First-principles data

- Sn4CdHg3S8 (P-3m1): vdW-DF-C09 (remark: doubtful: it includes the strain energy of another functional's geometry) energy of mixing from SnHgS2 and SnCdS2 in the P-3m1 structure 81.27 meV/atom